Relaxed structures from a DFT study of the reaction O-SiH2(NHtBu)* + MeOH → O-SiH2(OMe)* + tBuNH2 (co-reactant's ligand exchange; following O-H* + SiH2(NHtBu)2 → O-SiH2(NHtBu)* + tBuNH2; the grafted Si is bonded to one O of the surface) on α-cristobalite SiO2(101) with 4.9 single silanols per nm²

They can include metastable forms, forms that only their symmetry keeps from distorting, and reference structures, such as a clean host or a free molecule. Many lattices were held, and may come from another functional. Learned potentials proposed many of the starting structures, and made any amorphous part.

A slab (1 C, 20 H, 65 O and 33 Si atoms), relaxed in r2SCAN+rVV10 with the first 40 atoms held:
119
Lattice="12.8567 0 0 -2.0524 12.6918 0 0 0 25" pbc="T T F"
H 7.08 2.814 6
H 3.353 5.987 6
H -0.375 9.16 6
H 8.755 12.333 6
H 1.73 0.184 6.474
H 10.859 3.357 6.474
H 7.132 6.53 6.474
H 3.405 9.703 6.474
O 5.86 1.102 7.332
O 2.133 4.275 7.332
O 11.262 7.448 7.332
O 7.535 10.621 7.332
Si 6.589 2.542 7.355
Si 2.862 5.715 7.355
Si -0.866 8.888 7.355
Si 8.264 12.061 7.355
Si 2.254 0.295 7.843
O 9.267 0.518 7.774
Si 11.383 3.467 7.843
O 5.539 3.691 7.774
Si 7.656 6.64 7.843
O 1.812 6.864 7.774
Si 3.929 9.813 7.843
O 10.941 10.037 7.774
O 0 2.816 7.898
O 9.129 5.989 7.898
O 5.402 9.162 7.898
O 1.675 12.335 7.898
Si 5.232 0.017 8.345
O 2.383 1.84 8.29
Si 1.505 3.19 8.345
O 11.512 5.013 8.29
Si 10.634 6.363 8.345
O 7.785 8.186 8.29
Si 6.907 9.536 8.345
O 4.058 11.358 8.29
O 7.806 2.577 8.414
O 4.078 5.75 8.414
O 0.351 8.923 8.414
O 9.481 12.096 8.414
Si 9.108 1.722 8.849
O 10.409 2.678 8.864
Si 5.377 4.89 8.853
O 6.679 5.847 8.866
Si 1.651 8.067 8.858
O 2.956 9.019 8.866
Si 10.776 11.238 8.851
O -0.773 12.188 8.867
O 5.274 0.636 9.834
O 1.536 3.832 9.823
O 10.668 7.008 9.821
O 6.908 10.167 9.831
O 8.932 1.154 10.35
O 5.18 4.293 10.343
O 10.525 10.672 10.342
O 1.458 7.523 10.37
O 0.099 2.142 11.226
O 9.172 5.352 11.203
O 1.742 11.661 11.227
Si 4.595 0.377 11.271
Si 0.871 3.567 11.263
Si 9.979 6.757 11.251
O 5.457 8.526 11.285
Si 6.253 9.939 11.286
O 3.574 1.592 11.579
O -0.155 4.769 11.598
O 8.967 7.967 11.583
O 5.257 11.162 11.632
Si 9.409 1.39 11.879
Si 5.649 4.505 11.879
Si 1.912 7.715 11.916
Si 11.037 10.852 11.867
O -0.348 10.215 12.008
O 10.872 0.767 12.144
O 7.13 3.912 12.128
O 9.533 2.958 12.249
O 5.752 6.075 12.234
O 3.382 7.103 12.164
O -1.678 12.412 12.273
O 5.733 0.39 12.424
Si 12.427 1.116 12.374
O 2.03 3.583 12.392
Si 8.671 4.318 12.354
O 11.13 6.747 12.389
Si 4.937 7.459 12.395
O 2.009 9.269 12.357
O 7.429 9.953 12.397
Si 1.165 10.651 12.365
Si 3.345 2.7 12.74
Si -0.401 5.889 12.744
Si 8.737 9.073 12.748
O 8.338 0.639 12.823
O 4.611 3.707 12.833
O 0.857 6.902 12.843
O 10.013 10.065 12.844
Si 5.051 12.292 12.775
O -0.188 1.82 13.827
O 8.892 5.031 13.808
O 1.266 11.418 13.791
O 5.16 8.071 13.884
O 3.005 1.94 14.141
H 3.259 1.007 14.193
H 0.723 1.78 14.158
H 9.794 4.978 14.157
O -0.742 5.156 14.16
H 8.686 7.41 14.248
H 6.078 8.192 14.167
O 8.391 8.325 14.153
O 4.924 11.607 14.219
H -0.418 4.253 14.275
H 1.864 11.022 14.469
H 1.786 8.658 15.19
O 2.988 10.298 15.486
H 3.467 8.272 15.619
Si 4.49 10.961 15.634
C 2.632 8.945 15.817
H 5.442 9.911 16.045
H 4.407 12.055 16.621
H 2.336 8.889 16.867

A slab (1 C, 20 H, 65 O and 33 Si atoms), relaxed in r2SCAN+rVV10 with the first 40 atoms held:
119
Lattice="12.8567 0 0 -2.0524 12.6918 0 0 0 25" pbc="T T F"
H 7.08 2.814 6
H 3.353 5.987 6
H -0.375 9.16 6
H 8.755 12.333 6
H 1.73 0.184 6.474
H 10.859 3.357 6.474
H 7.132 6.53 6.474
H 3.405 9.703 6.474
O 5.86 1.102 7.332
O 2.133 4.275 7.332
O 11.262 7.448 7.332
O 7.535 10.621 7.332
Si 6.589 2.542 7.355
Si 2.862 5.715 7.355
Si -0.866 8.888 7.355
Si 8.264 12.061 7.355
Si 2.254 0.295 7.843
O 9.267 0.518 7.774
Si 11.383 3.467 7.843
O 5.539 3.691 7.774
Si 7.656 6.64 7.843
O 1.812 6.864 7.774
Si 3.929 9.813 7.843
O 10.941 10.037 7.774
O 0 2.816 7.898
O 9.129 5.989 7.898
O 5.402 9.162 7.898
O 1.675 12.335 7.898
Si 5.232 0.017 8.345
O 2.383 1.84 8.29
Si 1.505 3.19 8.345
O 11.512 5.013 8.29
Si 10.634 6.363 8.345
O 7.785 8.186 8.29
Si 6.907 9.536 8.345
O 4.058 11.358 8.29
O 7.806 2.577 8.414
O 4.078 5.75 8.414
O 0.351 8.923 8.414
O 9.481 12.096 8.414
Si 9.109 1.721 8.85
Si 10.777 11.238 8.85
O 10.409 2.678 8.864
Si 5.379 4.892 8.85
O 6.68 5.85 8.865
Si 1.65 8.065 8.854
O 2.953 9.021 8.867
O -0.772 12.188 8.868
O 5.236 0.65 9.827
O 1.55 3.83 9.825
O 10.677 7.013 9.818
O 6.893 10.173 9.833
O 5.204 4.294 10.341
O 10.536 10.662 10.339
O 8.943 1.146 10.351
O 1.454 7.485 10.35
O 0.146 2.12 11.226
O 9.199 5.349 11.204
Si 4.612 0.428 11.295
Si 0.894 3.557 11.268
Si 10.001 6.756 11.253
O 5.474 8.541 11.318
Si 6.275 9.947 11.308
O 1.793 11.692 11.323
O 3.589 1.629 11.638
O -0.155 4.743 11.597
O 8.987 7.96 11.593
O 5.283 11.161 11.702
Si 9.456 1.383 11.87
Si 5.693 4.526 11.868
Si 1.94 7.665 11.886
Si 11.075 10.83 11.854
O -0.31 10.18 11.974
O 10.919 0.754 12.119
O 7.163 3.904 12.128
O 3.413 7.047 12.101
O 9.577 2.953 12.231
O 5.817 6.095 12.213
Si 8.708 4.307 12.349
O 2.046 9.224 12.3
O -1.631 12.386 12.264
O 5.814 0.496 12.371
Si 12.474 1.09 12.369
O 2.038 3.595 12.411
O 11.157 6.744 12.384
Si 4.948 7.447 12.399
O 7.476 9.962 12.392
Si 1.203 10.6 12.358
Si -0.383 5.871 12.738
O 8.404 0.64 12.841
Si 3.374 2.759 12.786
O 4.646 3.761 12.834
O 0.891 6.864 12.829
Si 8.772 9.071 12.755
O 10.062 10.047 12.844
Si 5.076 12.34 12.787
O -0.147 1.777 13.83
O 8.928 4.995 13.814
O 1.326 11.303 13.82
O 5.088 8.02 13.907
H 9.838 4.965 14.145
H 0.755 1.717 14.179
O 3.066 2.098 14.231
O -0.742 5.15 14.156
H 5.978 8.218 14.224
O 8.437 8.339 14.168
H -0.369 4.273 14.308
H 8.711 7.418 14.262
O 4.838 11.746 14.267
H 6.567 2.305 14.413
H 3.747 1.533 14.644
H 1.201 10.757 14.6
C 6.137 2.171 15.41
O 5.362 0.959 15.465
H 5.468 3.006 15.619
Si 4.076 12.202 15.637
H 3.044 11.217 15.995
H 6.938 2.151 16.156
H 5.102 12.341 16.692

A slab (1 C, 20 H, 65 O and 33 Si atoms), relaxed in r2SCAN+rVV10 with the first 40 atoms held:
119
Lattice="12.8567 0 0 -2.0524 12.6918 0 0 0 25" pbc="T T F"
H 7.08 2.814 6
H 3.353 5.987 6
H -0.375 9.16 6
H 8.755 12.333 6
H 1.73 0.184 6.474
H 10.859 3.357 6.474
H 7.132 6.53 6.474
H 3.405 9.703 6.474
O 5.86 1.102 7.332
O 2.133 4.275 7.332
O 11.262 7.448 7.332
O 7.535 10.621 7.332
Si 6.589 2.542 7.355
Si 2.862 5.715 7.355
Si -0.866 8.888 7.355
Si 8.264 12.061 7.355
Si 2.254 0.295 7.843
O 9.267 0.518 7.774
Si 11.383 3.467 7.843
O 5.539 3.691 7.774
Si 7.656 6.64 7.843
O 1.812 6.864 7.774
Si 3.929 9.813 7.843
O 10.941 10.037 7.774
O 0 2.816 7.898
O 9.129 5.989 7.898
O 5.402 9.162 7.898
O 1.675 12.335 7.898
Si 5.232 0.017 8.345
O 2.383 1.84 8.29
Si 1.505 3.19 8.345
O 11.512 5.013 8.29
Si 10.634 6.363 8.345
O 7.785 8.186 8.29
Si 6.907 9.536 8.345
O 4.058 11.358 8.29
O 7.806 2.577 8.414
O 4.078 5.75 8.414
O 0.351 8.923 8.414
O 9.481 12.096 8.414
Si 9.108 1.722 8.848
O 10.409 2.677 8.864
Si 5.377 4.89 8.854
O 6.68 5.847 8.866
Si 1.65 8.068 8.86
O 2.957 9.018 8.866
Si 10.776 11.238 8.851
O -0.772 12.188 8.868
O 5.28 0.633 9.835
O 1.538 3.83 9.824
O 10.667 7.011 9.82
O 6.91 10.157 9.835
O 8.93 1.154 10.348
O 5.182 4.295 10.346
O 10.527 10.674 10.343
O 1.447 7.535 10.374
O 0.098 2.136 11.22
O 9.166 5.356 11.199
Si 9.976 6.759 11.25
O 1.764 11.638 11.226
Si 4.599 0.364 11.268
Si 0.871 3.561 11.263
O 5.464 8.523 11.308
Si 6.26 9.933 11.293
O 3.568 1.572 11.572
O -0.156 4.759 11.602
O 8.968 7.971 11.585
O 5.269 11.167 11.623
Si 9.41 1.396 11.875
Si 5.648 4.504 11.885
Si 1.908 7.709 11.921
Si 11.041 10.853 11.867
O -0.344 10.219 12.008
O 10.87 0.766 12.142
O 7.131 3.911 12.133
O 3.378 7.089 12.138
O 9.538 2.964 12.24
O 5.745 6.069 12.252
O -1.677 12.413 12.277
O 5.733 0.384 12.427
Si 12.424 1.115 12.37
O 2.03 3.563 12.394
Si 8.671 4.322 12.352
O 11.128 6.743 12.385
Si 4.924 7.453 12.411
O 2.009 9.26 12.38
O 7.436 9.957 12.403
Si 1.17 10.642 12.368
Si 3.348 2.683 12.732
Si -0.406 5.883 12.744
O 8.337 0.652 12.822
O 4.612 3.689 12.83
O 0.855 6.889 12.842
Si 8.743 9.074 12.753
O 10.019 10.067 12.845
Si 5.06 12.294 12.764
O -0.197 1.822 13.824
O 8.9 5.03 13.807
O 1.233 11.444 13.78
O 5.099 8.057 13.904
H 3.187 0.942 14.101
O 3.034 1.9 14.132
H 9.809 4.992 14.141
H 0.714 1.796 14.151
O -0.763 5.149 14.156
H 8.686 7.407 14.247
H 6.002 8.21 14.213
O 8.412 8.329 14.161
O 4.94 11.584 14.199
H -0.439 4.247 14.273
H 1.887 11.216 14.476
Si 4.544 11.322 15.743
O 2.899 11.378 15.894
H 4.999 9.975 16.118
H 4.515 0.706 16.241
H 1.16 12.227 16.561
C 2.232 12.407 16.642
H 5.11 12.382 16.608
H 2.52 12.365 17.695

A slab (1 C, 20 H, 65 O and 33 Si atoms), relaxed in r2SCAN+rVV10 with the first 40 atoms held:
119
Lattice="12.8567 0 0 -2.0524 12.6918 0 0 0 25" pbc="T T F"
H 7.08 2.814 6
H 3.353 5.987 6
H -0.375 9.16 6
H 8.755 12.333 6
H 1.73 0.184 6.474
H 10.859 3.357 6.474
H 7.132 6.53 6.474
H 3.405 9.703 6.474
O 5.86 1.102 7.332
O 2.133 4.275 7.332
O 11.262 7.448 7.332
O 7.535 10.621 7.332
Si 6.589 2.542 7.355
Si 2.862 5.715 7.355
Si -0.866 8.888 7.355
Si 8.264 12.061 7.355
Si 2.254 0.294 7.843
O 9.266 0.518 7.774
Si 11.383 3.467 7.843
O 5.539 3.691 7.774
Si 7.656 6.64 7.843
O 1.812 6.864 7.774
Si 3.929 9.813 7.843
O 10.942 10.037 7.774
O 0 2.816 7.898
O 9.129 5.989 7.898
O 5.402 9.162 7.898
O 1.675 12.335 7.898
Si 5.232 0.017 8.345
O 2.383 1.84 8.29
Si 1.505 3.19 8.345
O 11.512 5.013 8.29
Si 10.634 6.363 8.345
O 7.785 8.186 8.29
Si 6.907 9.536 8.345
O 4.058 11.358 8.29
O 7.806 2.577 8.414
O 4.078 5.75 8.414
O 0.351 8.923 8.414
O 9.48 12.096 8.414
Si 9.108 1.721 8.849
O 10.409 2.678 8.865
Si 5.378 4.89 8.854
O 6.679 5.848 8.867
Si 1.652 8.068 8.858
O 2.957 9.019 8.867
Si 10.776 11.238 8.851
O -0.773 12.188 8.868
O 5.276 0.638 9.833
O 1.537 3.833 9.823
O 10.666 7.01 9.821
O 6.908 10.166 9.832
O 8.933 1.15 10.348
O 5.183 4.296 10.345
O 10.527 10.671 10.342
O 1.458 7.524 10.371
O 0.094 2.149 11.227
O 9.167 5.36 11.207
O 1.744 11.665 11.228
Si 4.596 0.381 11.27
Si 0.871 3.572 11.263
Si 9.976 6.763 11.252
O 5.459 8.531 11.295
Si 6.254 9.944 11.288
O 3.577 1.597 11.578
O -0.152 4.776 11.598
O 8.969 7.977 11.586
O 5.259 11.168 11.63
Si 9.411 1.392 11.876
Si 5.65 4.508 11.883
Si 1.913 7.717 11.916
Si 11.041 10.857 11.866
O -0.345 10.217 12.009
O 10.873 0.768 12.147
O 7.13 3.914 12.136
O 9.536 2.962 12.235
O 5.752 6.078 12.239
O 3.382 7.103 12.165
O -1.673 12.417 12.266
O 5.734 0.394 12.424
Si 12.428 1.119 12.374
O 2.03 3.585 12.393
Si 8.673 4.32 12.356
O 11.129 6.752 12.389
Si 4.935 7.461 12.402
O 2.013 9.271 12.356
O 7.431 9.963 12.398
Si 1.168 10.653 12.365
Si 3.345 2.704 12.739
Si -0.402 5.896 12.743
Si 8.74 9.084 12.749
O 8.34 0.646 12.822
O 4.61 3.711 12.835
O 0.857 6.908 12.845
O 10.017 10.074 12.846
Si 5.053 12.299 12.772
O -0.185 1.815 13.83
O 8.901 5.018 13.814
O 1.269 11.419 13.791
O 5.149 8.069 13.894
O 3.008 1.943 14.141
H 3.264 1.01 14.194
H 0.726 1.775 14.159
H 9.807 4.971 14.153
O -0.747 5.165 14.159
H 6.066 8.194 14.18
O 8.392 8.342 14.156
O 4.929 11.614 14.217
H -0.4 4.274 14.291
H 8.709 7.437 14.269
H 1.872 11.028 14.467
H 1.795 8.674 15.234
O 2.997 10.319 15.493
Si 4.5 10.979 15.637
H 3.466 8.299 15.709
C 2.63 8.983 15.867
H 5.449 9.928 16.055
H 4.424 12.079 16.619
H 2.314 8.965 16.912

A slab (1 C, 20 H, 65 O and 33 Si atoms), relaxed in r2SCAN+rVV10 with the first 40 atoms held:
119
Lattice="12.8567 0 0 -2.0524 12.6918 0 0 0 25" pbc="T T F"
H 7.08 2.814 6
H 3.353 5.987 6
H -0.375 9.16 6
H 8.755 12.333 6
H 1.73 0.184 6.474
H 10.859 3.357 6.474
H 7.132 6.53 6.474
H 3.405 9.703 6.474
O 5.86 1.102 7.332
O 2.133 4.275 7.332
O 11.262 7.448 7.332
O 7.535 10.621 7.332
Si 6.589 2.542 7.355
Si 2.862 5.715 7.355
Si -0.866 8.888 7.355
Si 8.264 12.061 7.355
Si 2.254 0.295 7.843
O 9.267 0.518 7.774
Si 11.383 3.467 7.843
O 5.539 3.691 7.774
Si 7.656 6.64 7.843
O 1.812 6.864 7.774
Si 3.929 9.813 7.843
O 10.941 10.037 7.774
O 0 2.816 7.898
O 9.129 5.989 7.898
O 5.402 9.162 7.898
O 1.675 12.335 7.898
Si 5.232 0.017 8.345
O 2.383 1.84 8.29
Si 1.505 3.19 8.345
O 11.512 5.013 8.29
Si 10.634 6.363 8.345
O 7.785 8.186 8.29
Si 6.907 9.536 8.345
O 4.058 11.358 8.29
O 7.806 2.577 8.414
O 4.078 5.75 8.414
O 0.351 8.923 8.414
O 9.481 12.096 8.414
Si 9.11 1.722 8.847
Si 5.379 4.892 8.85
Si 10.775 11.236 8.85
O 10.41 2.679 8.865
O 6.68 5.85 8.865
Si 1.65 8.064 8.856
O 2.953 9.021 8.866
O -0.772 12.187 8.869
O 5.245 0.633 9.836
O 1.552 3.827 9.827
O 10.68 7.019 9.815
O 6.89 10.174 9.834
O 8.945 1.149 10.349
O 5.207 4.292 10.339
O 10.52 10.66 10.335
O 1.456 7.481 10.35
O 0.152 2.121 11.233
O 9.207 5.352 11.193
Si 10.005 6.761 11.249
Si 4.609 0.411 11.299
Si 0.898 3.558 11.273
O 5.468 8.546 11.319
Si 6.275 9.946 11.31
O 1.805 11.675 11.36
O 3.594 1.622 11.63
O -0.149 4.741 11.61
O 8.986 7.961 11.59
O 5.287 11.166 11.709
Si 11.073 10.82 11.847
Si 9.467 1.394 11.863
Si 5.705 4.527 11.863
Si 1.944 7.669 11.887
O -0.318 10.16 11.937
O 10.922 0.753 12.116
O 7.176 3.907 12.115
O 3.415 7.042 12.1
O 9.593 2.962 12.221
O 5.823 6.096 12.206
Si 8.718 4.314 12.342
O 2.057 9.228 12.287
O -1.627 12.378 12.252
O 5.799 0.486 12.398
Si 12.48 1.08 12.365
O 2.046 3.59 12.416
O 11.161 6.749 12.38
Si 4.948 7.445 12.398
O 7.472 9.96 12.396
Si 1.175 10.58 12.387
Si -0.379 5.881 12.741
O 8.408 0.66 12.836
Si 3.389 2.759 12.771
O 4.661 3.755 12.829
O 0.897 6.867 12.831
Si 8.772 9.069 12.754
O 10.057 10.049 12.844
Si 5.089 12.357 12.778
O -0.145 1.755 13.834
O 8.941 5.003 13.805
O 5.092 8.013 13.908
O 1.095 11.159 13.889
H 9.853 4.98 14.133
H 0.758 1.694 14.175
O 3.099 2.078 14.219
O -0.747 5.166 14.161
H 5.984 8.199 14.226
O 8.439 8.331 14.165
H -0.365 4.295 14.322
H 8.708 7.408 14.252
H 1.841 11.611 14.317
O 4.858 11.773 14.275
H 3.755 1.447 14.556
O 2.701 12.669 15.513
Si 4.338 12.401 15.676
H 7.058 0.998 15.957
H 0.832 12.387 16.311
C 1.833 12.634 16.664
H 4.527 11.421 16.763
H 3.874 0.919 17.155
H 2.163 11.869 17.372
